First-principles data

HSE06 ΔSCF on r2SCAN+rVV10 geometries gives a surface Si atom (bonded to Cl and 2 Si, and to C of the adsorbate; 1.8 Å below the adsorbate-free surface's top heavy atom) beside reacted butanal (inserted into a surface Si-Si bond) on (2×1)-reconstructed Si(100) surface with each dimer atom capped by one Cl (coverage = 0.85/nm2) (remark: other products may be lower) a core-level Si 2p3/2 binding energy (from the vacuum level of the adsorbate-free surface, calibrated to one measured line) of 105.90 eV and a core-level Si 2p3/2 binding-energy shift (relative to the substrate's own line) of 0.82 eV.